According to r2SCAN, an O atom (bonded to 2 Ga and 1 Zn; 3.09 Å from the defect) at interstitial H (charge -1; as H on metal; nearest metals In at 1.8 Å, Ga at 2.7 Å, Zn at 2.8 Å, Ga at 3.1 Å and In at 3.3 Å) in low-density a-InGaZnO4 (ρ = 4.75 g/cm³) (remark: not checked against measurements; a learned potential made the glass; usually not the lowest form at this charge; without the cell's charged background, about 0.2 eV higher per unit of positive charge; with the core hole its sign may differ) has an O 1s binding energy shift in the initial-state approximation, relative to the O mean in the pristine film of 0.25 eV and an initial-state O 1s core-level binding energy shift relative to the same atom in the defect-free structure of -0.01 eV.
At the r2SCAN level, an O vacancy holding one H (charge -1; with two electrons trapped on metals) in amorphous InGaZnO_x (In/Ga/Zn molar ratio 4/1/1) (remark: not checked against measurements; a learned potential made the glass; without the cell's charged background, about 0.2 eV higher per unit of positive charge; with the core hole its sign may differ; most sites may ionize in a larger cell; some sites aren't minima in HSE06; some sites include a lasting rearrangement of the glass; most sites are probably less stable than at charge +1) shows a site-averaged initial-state chemical shift of the O 1s binding energy (mean for neighbouring O atoms up to 4 Å from the defect, relative to their own defect-free values, 10 defect sites) of -0.04 eV, an initial-state O 1s BE shift (avg. over O within 4 Å of the defect vs. same atoms without it, min. of 10 sites) of -0.18 eV and an initial-state ΔE_B(O 1s) (mean for the defect's O neighbors within 4 Å, referenced to the same atoms in the defect-free cell, highest of 10 sites) of 0.07 eV.
At the r2SCAN level, an O atom (bonded to 2 In, 1 Ga and 1 Zn; 2.81 Å from the defect) at an O vacancy (charge 0; the missing O was bonded to 3 Ga; nearest metals Ga at 1.5 Å, Ga at 1.7 Å, Ga at 2.6 Å, Ga at 3.4 Å and Zn at 3.4 Å) in amorphous InGaZnO_x (In/Ga/Zn molar ratio 1/2/1) (remark: not checked against measurements; a learned potential made the glass; with the core hole its sign may differ) shows an O 1s binding energy shift in the initial-state approximation, relative to the O mean in the pristine film of 0.42 eV and an initial-state O 1s core-level binding energy shift relative to the same atom in the defect-free structure of 0.01 eV.
At the r2SCAN level, an O atom (neighbours Zn at 2.01 Å (which has 4 O), Zn at 2.04 Å (4 O), Zn at 2.06 Å (4 O), In at 2.08 Å (4 O); 2.42 Å from the defect) at an O vacancy holding one H (charge +1; as H on metal; the missing O was bonded to 2 In and 2 Zn; nearest metals Zn at 2.0 Å, In at 2.3 Å, Zn at 2.4 Å, In at 2.5 Å and Zn at 2.9 Å) in amorphous InGaZnO_x (In/Ga/Zn molar ratio 5/1/6) (remark: not checked against measurements; a learned potential made the glass; without the cell's charged background, about 0.2 eV higher per unit of positive charge; with the core hole its sign may differ) shows an O 1s binding energy shift in the initial-state approximation, relative to the O mean in the pristine film of 0.27 eV and an initial-state O 1s core-level binding energy shift relative to the same atom in the defect-free structure of 0.54 eV.
According to r2SCAN, an O atom (bonded to 1 Ga and 3 Zn; 3.94 Å from the defect) at interstitial H (charge +1; as a hydroxyl; nearest metals Zn at 2.3 Å, Zn at 2.4 Å, Zn at 2.5 Å, Zn at 2.7 Å and Zn at 2.7 Å) in a-Ga-Zn-O (cation ratio Ga:Zn = 1:5) (remark: not checked against measurements; a learned potential made the glass; includes a lasting rearrangement of the glass; without the cell's charged background, about 0.2 eV higher per unit of positive charge; with the core hole its sign may differ) has an O 1s binding energy shift in the initial-state approximation, relative to the O mean in the pristine film of 0.37 eV and an initial-state O 1s core-level binding energy shift relative to the same atom in the defect-free structure of -0.11 eV.
According to r2SCAN, an O atom (bonded to 4 In; 3.49 Å from the defect) at interstitial H (charge +1; as a hydroxyl; nearest metals Zn at 2.4 Å, In at 2.6 Å, Ga at 2.6 Å, In at 2.7 Å and In at 2.8 Å) in amorphous InGaZnO_x (In/Ga/Zn molar ratio 10/1/1) (remark: not checked against measurements; a learned potential made the glass; without the cell's charged background, about 0.2 eV higher per unit of positive charge; with the core hole its sign may differ) has an O 1s binding energy shift in the initial-state approximation, relative to the O mean in the pristine film of 0.64 eV and an initial-state O 1s core-level binding energy shift relative to the same atom in the defect-free structure of 0.16 eV.
According to r2SCAN, an O atom (bonded to 4 In; 3.68 Å from the defect) at interstitial H (charge -1; as a hydroxyl; nearest metals Zn at 2.3 Å, Zn at 2.4 Å, Zn at 2.5 Å, In at 2.8 Å and Zn at 3.0 Å) in a-In-Zn-O (cation ratio In:Zn = 1:2) (remark: not checked against measurements; a learned potential made the glass; metals trap two of the electrons, and in HSE06 such forms are almost never as stable as charge +1; without the cell's charged background, about 0.2 eV higher per unit of positive charge; with the core hole its sign may differ) has an O 1s binding energy shift in the initial-state approximation, relative to the O mean in the pristine film of -0.48 eV and an initial-state O 1s core-level binding energy shift relative to the same atom in the defect-free structure of -0.04 eV.
At the r2SCAN level, an O atom (bonded to 2 In and 1 Zn; 3.00 Å from the defect) at interstitial H (charge -1; as a hydroxyl; nearest metals Zn at 2.3 Å, Zn at 2.4 Å, Zn at 2.5 Å, In at 2.5 Å and Zn at 2.7 Å) in amorphous InGaZnO_x (In/Ga/Zn molar ratio 2/1/3) (remark: not checked against measurements; a learned potential made the glass; it may ionize in a larger cell; metals trap two of the electrons, and in HSE06 such forms are almost never as stable as charge +1; includes a lasting rearrangement of the glass; without the cell's charged background, about 0.2 eV higher per unit of positive charge; with the core hole its sign may differ) shows an O 1s binding energy shift in the initial-state approximation, relative to the O mean in the pristine film of -0.90 eV and an initial-state O 1s core-level binding energy shift relative to the same atom in the defect-free structure of -0.03 eV.
At the r2SCAN level, an O atom (bonded to 3 In and 1 Zn; 2.97 Å from the defect) at an O vacancy (charge +2; the missing O was bonded to 2 In and 1 Ga; nearest metals Ga at 2.4 Å, In at 2.6 Å, Ga at 3.2 Å, In at 3.3 Å and Zn at 3.4 Å) in amorphous InGaZnO_x (In/Ga/Zn molar ratio 3/1/2) (remark: not checked against measurements; a learned potential made the glass; without the cell's charged background, about 0.2 eV higher per unit of positive charge; with the core hole its sign may differ) shows an O 1s binding energy shift in the initial-state approximation, relative to the O mean in the pristine film of 0.63 eV and an initial-state O 1s core-level binding energy shift relative to the same atom in the defect-free structure of 0.34 eV.
At the r2SCAN level, an O atom (bonded to 1 In, 1 Ga and 1 Zn; to 1 In, 1 Ga and 2 Zn without the defect; 2.89 Å from the defect) at an O vacancy (charge +2; the missing O was bonded to 2 In and 2 Zn; nearest metals Zn at 2.3 Å, In at 2.6 Å, Zn at 2.8 Å, In at 2.8 Å and Ga at 3.1 Å) in amorphous InGaZnO_x (In/Ga/Zn molar ratio 5/1/3) (remark: not checked against measurements; a learned potential made the glass; includes a lasting rearrangement of the glass; without the cell's charged background, about 0.2 eV higher per unit of positive charge; with the core hole its sign may differ) shows an O 1s binding energy shift in the initial-state approximation, relative to the O mean in the pristine film of -0.14 eV and an initial-state O 1s core-level binding energy shift relative to the same atom in the defect-free structure of -0.40 eV.
At the r2SCAN level, an O atom (bonded to 3 In and 1 Zn; to 3 In without the defect; 3.01 Å from the defect) at an O vacancy holding one H (charge -1; as H on metal; the missing O was bonded to 1 In and 2 Ga; nearest metals Ga at 1.9 Å, In at 2.0 Å, Ga at 2.7 Å, Zn at 3.1 Å and Zn at 3.3 Å) in amorphous InGaZnO_x (In/Ga/Zn molar ratio 2/1/1) (remark: not checked against measurements; a learned potential made the glass; it may ionize in a larger cell; metals trap two of the electrons, and in HSE06 such forms are almost never as stable as charge +1; without the cell's charged background, about 0.2 eV higher per unit of positive charge; with the core hole its sign may differ) shows an O 1s binding energy shift in the initial-state approximation, relative to the O mean in the pristine film of -0.30 eV and an initial-state O 1s core-level binding energy shift relative to the same atom in the defect-free structure of 0.03 eV.
At the r2SCAN level, an O atom (bonded to 3 Ga; 2.55 Å from the defect) (the higher in shift of 2 such) at an O vacancy holding one H (charge -1; as H on metal; the missing O was bonded to 3 Ga; nearest metals Ga at 1.6 Å, Ga at 1.9 Å, Ga at 2.4 Å, Ga at 3.2 Å and Ga at 3.5 Å) in Ga2O3 in the amorphous phase (remark: not checked against measurements; a learned potential made the glass; metals trap two of the electrons, and in HSE06 such forms are almost never as stable as charge +1; without the cell's charged background, about 0.2 eV higher per unit of positive charge; with the core hole its sign may differ) shows an O 1s binding energy shift in the initial-state approximation, relative to the O mean in the pristine film of 0.25 eV and an initial-state O 1s core-level binding energy shift relative to the same atom in the defect-free structure of 0.07 eV.
According to r2SCAN, an O atom (bonded to 2 In and 1 Zn; to 2 In and 2 Zn without the defect; 2.30 Å from the defect) at an O vacancy holding two H (charge +2; as one H on metal and a hydroxyl; the missing O was bonded to 3 In and 1 Zn; nearest metals Zn at 2.1 Å, In at 2.1 Å, In at 2.2 Å, In at 2.7 Å and Zn at 2.8 Å) in a-In-Zn-O (cation ratio In:Zn = 1:3) (remark: not checked against measurements; a learned potential made the glass; without the cell's charged background, about 0.2 eV higher per unit of positive charge; with the core hole its sign may differ) has an O 1s binding energy shift in the initial-state approximation, relative to the O mean in the pristine film of 0.23 eV and an initial-state O 1s core-level binding energy shift relative to the same atom in the defect-free structure of 0.06 eV.
At the r2SCAN level, an O atom (bonded to 3 In and 1 Zn; 3.50 Å from the defect) at interstitial H (charge +1; as a hydroxyl; nearest metals In at 2.4 Å, In at 2.7 Å, In at 2.8 Å, In at 2.9 Å and In at 3.3 Å) in a-In-Zn-O (cation ratio In:Zn = 2:1) (remark: not checked against measurements; a learned potential made the glass; without the cell's charged background, about 0.2 eV higher per unit of positive charge; with the core hole its sign may differ) shows an O 1s binding energy shift in the initial-state approximation, relative to the O mean in the pristine film of -0.03 eV and an initial-state O 1s core-level binding energy shift relative to the same atom in the defect-free structure of 0.13 eV.
According to r2SCAN, an O atom (bonded to 3 In and 1 Zn; to 4 In without the defect; 3.74 Å from the defect) at interstitial H (charge -1; as a hydroxyl; nearest metals In at 2.6 Å, In at 2.7 Å, In at 2.7 Å, Zn at 2.9 Å and Zn at 3.1 Å) in a-In-Zn-O (cation ratio In:Zn = 1:1) (remark: not checked against measurements; a learned potential made the glass; metals trap two of the electrons, and in HSE06 such forms are almost never as stable as charge +1; includes a lasting rearrangement of the glass; without the cell's charged background, about 0.2 eV higher per unit of positive charge; with the core hole its sign may differ) has an O 1s binding energy shift in the initial-state approximation, relative to the O mean in the pristine film of -0.05 eV and an initial-state O 1s core-level binding energy shift relative to the same atom in the defect-free structure of 0.41 eV.
At the r2SCAN level, an O atom (bonded to 1 In, 1 Ga and 1 Zn; 3.06 Å from the defect) at an O vacancy (charge +2; the missing O was bonded to 3 Ga; nearest metals Ga at 2.0 Å, Ga at 2.1 Å, Ga at 2.2 Å, Ga at 2.9 Å and Ga at 3.5 Å) in amorphous In-Ga-Zn oxide (In:Ga:Zn = 1:4:1) (remark: not checked against measurements; a learned potential made the glass; includes a lasting rearrangement of the glass; without the cell's charged background, about 0.2 eV higher per unit of positive charge; with the core hole its sign may differ) shows an O 1s binding energy shift in the initial-state approximation, relative to the O mean in the pristine film of -0.03 eV and an initial-state O 1s core-level binding energy shift relative to the same atom in the defect-free structure of 0.18 eV.